Simulation summary

HSE06 (relaxed in HSE06) + transition-state theory with r²SCAN prefactors run on interstitial H in non-crystalline Ga-Zn oxide of metal ratio Ga:Zn = 5:1, 174-atom sample no. 4 (remark: a learned potential made the glass; the activation energy is too high, to judge by measurements) finished: log10 of the defect's diffusivity in cm²/s (charge +1, at 100 °C) = -22.2, log10 of the defect's diffusivity in cm²/s (charge +1, at 200 °C) = -17.7, log10 of the defect's diffusivity in cm²/s (charge +1, at 300 °C) = -14.7, log10 of the defect's diffusivity in cm²/s (charge +1, at 400 °C) = -12.7
rev-vdW-DF2 run on Al(C₂H₅)(acac) on RhAl(110) terminated by both Al and Rh, acac: acetylacetonate (remark: this method missed its lab check) finished: formation energy (against Al(s), CH4(g), H2O(g) and H2(g)) = 2.91 eV
harmonic transition-state theory on r²SCAN+rVV10//rev-vdW-DF2 run on step in which adsorbed Al(C₂H₅)₂ and adsorbed TaCl₅ react to give adsorbed Al(C₂H₅)₂Cl and adsorbed TaCl₄ on Al-terminated Al₃Ta(110) (remark: the same calculation in rev-vdW-DF2 missed its lab check on barriers) finished: log10 of the forward rate constant in s⁻¹ (200 °C, per site at unit coverages) = 10.4, log10 of the forward rate constant in s⁻¹ (300 °C, per site at unit coverages) = 10.5, log10 of the forward rate constant in s⁻¹ (400 °C, per site at unit coverages) = 10.6
r²SCAN+rVV10//rev-vdW-DF2 run on Nb(CH3)Cl adsorbed on Si-terminated NbSi2(10-12) (remark: the same calculation in rev-vdW-DF2 missed its lab check) finished: formation energy (against Nb(s), CH4(g), HCl(g) and H2(g)) = -1.68 eV
harmonic transition-state theory on RPBE//rev-vdW-DF2 run on the reaction N2H4* → 2 NH2* on Rh(111) precovered with 4.0 Cl per nm², 1.01 nm² cell finished: log10 of the forward rate constant in s⁻¹ (200 °C) = 9.3, log10 of the forward rate constant in s⁻¹ (300 °C) = 10.0, log10 of the forward rate constant in s⁻¹ (400 °C) = 10.5, log10 of the backward rate constant in s⁻¹ (300 °C, per site at unit coverages) = 1.4
r²SCAN+rVV10 run on acetone adsorbed on amorphous SiO2 with 4.1 Si-CH3 per nm², coverage 0.69 per nm², reacted: C4H9O (with CH3 from the surface, on Si) (remark: not checked against measurements; one small patch, and a learned potential made the glass; other products may be lower) finished: reactive adsorption energy from the gas (negative if exothermic) = -1.66 eV
r²SCAN+rVV10 run on Ru(101̄0) slab, initially bare, with O surface coverage of 17.4 atoms per square nanometre, 0.92 nm² cell (remark: a rebuilt layer, which a real surface needn't reach; r2SCAN+rVV10's magnetism here may be an artefact; this method missed its lab check on level shifts) finished: work function = 6.09 eV, change in work function from the unmodified surface = 1.23 eV
harmonic transition-state theory on rev-vdW-DF2 run on CCHCHCHCHC(a) → CHCHCHC(a) + CHC(a) on the Si-terminated (111) surface of TiSi₂ with the C54 structure (remark: this method missed its lab check on barriers; the barrier may be far too high, as the path may not begin at the reactant's lowest pose) finished: log10 of the forward rate constant in s⁻¹ (200 °C) = 2.2, log10 of the forward rate constant in s⁻¹ (300 °C) = 4.1, log10 of the forward rate constant in s⁻¹ (400 °C) = 5.5
r2SCAN meta-GGA run on Y-substituted Ga₀.₇₅Sc₀.₂₅N in the zinc blende structure, with an Y cation site fraction of 12.5%, stress-free, one quasi-random Ga30Sc12Y6N48 cell (remark: not checked against measurements) finished: lattice constant a = 4.686 Å
PBE0-D3(BJ)//ωB97X-D3(BJ) run on reaction PtCl₃(g) + e⁻ → PtCl₂⁺(g) + Cl(g) + 2e⁻ (remark: not checked against measurements) finished: thermochemical threshold energy at 0 K = 12.31 eV
transition-state theory on HSE06-D3(BJ)//r²SCAN+rVV10 run on amorphous HfO₂ with 6.7 OH/nm², reaction O-H* + WF6 → O-WF5* + HF, 1.19 nm² cell, gas at 10 Pa (remark: r2SCAN+rVV10 missed its lab check on sticking probabilities; a higher saddle may lie on the way; a lower path may exist; includes a rearrangement of the surface; one patch of a glass that a learned potential made) finished: Arrhenius activation energy of the reaction from the adsorbed state (250 °C) = 0.96 eV, log10 of the rate constant of the reaction from the adsorbed state in s⁻¹ (250 °C) = 3.5
r²SCAN+rVV10 run on wz-ZnO with a cation-site Be concentration of 25%, stress-free, one quasi-random Zn36Be12O48 cell, single domain (remark: this method missed its lab check; functionals disagree widely) finished: piezoelectric constant d33 = 8.3 pm/V, piezoelectric constant d33,f of a clamped film (along c) = 4.48 pm/V
PBEsol ΔSCF on r²SCAN+rVV10 geometries run on bare Si(100), with buckled dimers (p(2×2)), surface Si atom (bonded to 3 Si, and to S of the adsorbate; 0.5 Å below the adsorbate-free surface's top heavy atom) beside intact adsorbed BuSH, coverage 0.85 per nm² (remark: its lab check passed, but had no case like this) finished: core-level Si 2p3/2 binding energy (from the vacuum level of the adsorbate-free surface, calibrated to one measured line) = 104.93 eV, core-level Si 2p3/2 binding-energy shift (relative to the substrate's own line) = 0.59 eV
rev-vdW-DF2 run on adsorbed CCHCHC on W(110) finished: shortest bond from adsorbate C to surface W = 2.03 Å, longest C-C bond length within the adsorbate = 1.45 Å, longest C-H bond length within the adsorbate = 1.10 Å
GGA-PBEsol run on layered hexagonal GaN co-doped with 25 cat% Ca and 12.5 cat% Ta, held flat, stress-free, one quasi-random Ga30Ca12Ta6N48 cell (remark: not checked against measurements) finished: lattice constant a = 3.555 Å, lattice constant c = 4.570 Å
r2SCAN meta-GGA run on cubic Cu in Fm3̄m, #225, decohesion at a (111) layer of interstitial nitrogen atoms, 4.52 N per nm² or 1 per 4 primitive cells of the plane, neutral cell, cut between atomic planes 2.06 Å apart finished: traction (at a rigid opening of 0.25 Å) = 18.0 GPa, traction (at a rigid opening of 0.45 Å) = 21.6 GPa, traction (at a rigid opening of 0.49 Å) = 21.8 GPa, traction (at a rigid opening of 0.65 Å) = 20.7 GPa, traction (at a rigid opening of 0.9 Å) = 17.1 GPa, traction (at a rigid opening of 1.4 Å) = 9.60 GPa